First-principles data

HSE run on COS (space group R3m) finished: calculated band-gap energy = 6.0 eV
HSE run on BaZn3V2O8(OH)2 (space group R-3m) finished: calculated band-gap energy = 4.7 eV
GGA-PBE run on CrCsS₂ (space group #166) finished: calculated band-gap energy = 1.3 eV
r2SCAN+rVV10 run on Ba₆LiN₂Sb (space group #187) finished: calculated band-gap energy = 0.0 eV